crystal  symmetry  case  theory  remark  energy of substitution [eV]
RbAgO₂  Pmmm  N substitutional on O, 1 out of 16  DFT (LDA)  doubtful: it includes the strain energy of another functional's geometry  3.56
Cs3RbCd2Pb2  Pm  Sn substituting for Pb (site 2 of 2), 1 in 8  DFT-r2SCAN  -  -0.05
MgNi₂Cu₃  C2/m  Pt substitutional on Cu, 1 out of 18  optB86b-vdW  doubtful: it includes the strain energy of another functional's geometry  -0.88
NbAu₂  Cmcm  Pt substitutional on Au, 1 out of 24  OFR2  doubtful: it includes the strain energy of another functional's geometry  -1.06
ZrFe₃Ge₂  P6₃/mmc  Ru substitutional on Fe (14-fold site), 1 out of 18  MACE-MPA-0 (machine-learned potential)  -  0.46
Ti₄N₂AsSb  P-6m2  Si substitutional on As, 1 out of 4  DFT (LDA)  doubtful: it includes the strain energy of another functional's geometry  0.86
Cs₂NaFeBr₆  I4/mmm  Rb substitutional on Cs, 1 out of 6  DFT-HSE06  not the ground state; doubtful: it includes the strain energy of another functional's geometry  0.21
In5Al3PSb7  Pm  Sn substituting for Sb (site 4 of 7), 1 in 14  MACE-MPA-0 (machine-learned potential)  -  0.51
Pb₄SnS₃Se₂  Imm2  Ag substitutional on Pb (site 4 of 4), 1 out of 12  DFT-HSE06  -  1.31
GaAlPSb  Pm  Zn substitutional on Al (site 1 of 3), 1 out of 12  MACE-MPA-0 (machine-learned potential)  -  0.37
ScNbAs  P4/nmm  Zr substituting for Sc, 1 in 8  DFT-r2SCAN  -  0.05
InGa₂AlSb₄  I-42m  Si substitutional on Al, 1 out of 5  DFT-r2SCAN  doubtful  1.33
NaCdSb  P4/nmm  Al substituting for Cd, 1 in 8  DFT-r2SCAN  doubtful  0.59
TiSi₂  P3₂12  Ni substitutional on Si, 1 out of 18  MS0  doubtful: it includes the strain energy of another functional's geometry  1.14
MgIrO₄  Pnc2  P substitutional on O (next to 2 Ir and 1 Mg), 1 out of 16  SevenNet-l3i5 (machine-learned potential)  -  0.94
TaIr  Pmma  Sc substitutional on Ta (site 2 of 2), 1 out of 12  DFT-r2SCAN  -  -0.18
CdHgS2  R3m  Cu substituting for Hg, 1 in 7  DFT-r2SCAN  -  0.37
5H-CaAlSi  -  Cd substitutional on Ca (site 3 of 3), 1 out of 15  PET-OMat-S (machine-learned potential)  -  1.98
ScV3Ru4  P4/mmm  Ti substituting for V (site 2 of 3), 1 in 12  DFT-PBEsol  -  -1.13
Mg₂Zn₅O₇  C2/m  In substitutional on Zn (site 1 of 3), 1 out of 15  PET-OMat-S+D3(BJ) (machine-learned potential)  -  0.94
PtPd₂Ni₉  P4/mmm  Ga substitutional on Pt, 1 out of 4  r²SCAN+rVV10  doubtful: it includes the strain energy of another functional's geometry  -0.66
B2 FeSi  -  Ge substitutional on Fe, 1 out of 16  DFT (LDA)  doubtful: it includes the strain energy of another functional's geometry  5.38
ilmenite-type ZnGeO₃  R-3  Au substitutional on Ge, 1 out of 8  DFT (LDA)  doubtful: it includes the strain energy of another functional's geometry  6.54
BaZrO₃  I4/mcm  Te substitutional on Zr, 1 out of 8  DFT-HSE06  doubtful  9.12
cation-ordered orthorhombic ZnTiN₂  -  vanadium substitutional on Ti, 1 out of 8  mBEEF  doubtful: it includes the strain energy of another functional's geometry  1.91
SiO₂  C2/m  Mg substitutional on Si (site 1 of 2), 1 out of 12  TM  doubtful: it includes the strain energy of another functional's geometry  6.61
HfNb₃V₂N₆  P3m1  Pb substitutional on Hf, 1 out of 4  DFT-r2SCAN  doubtful  6.87
Ba₂WO₃F₄  Cc  Br substitutional on O (site 3 of 3), 1 out of 12  DFT-HSE06  -  5.00
orpiment (As₂S₃)  -  Bi substitutional on As (site 2 of 2), 1 out of 16  DFT (LDA)  doubtful: it includes the strain energy of another functional's geometry  -0.25
Cd7ZnSe5Te3  Pm  P substituting for Se (site 2 of 5), 1 in 10  DFT-HSE06  doubtful: it includes the strain energy of another functional's geometry  2.42
Ti₃Ni₂Au₃  P-62m  Pt substitutional on Au, 1 out of 9  DFT-r2SCAN  -  -0.94
In₂SbBi  P-4m2  Mg substitutional on In, 1 out of 16  DFT-r2SCAN  doubtful  -0.06